Computed values

1. tetragonal Ti3MoSi2 [P4/mmm]: HSE06 calculated bandgap energy 0.00 eV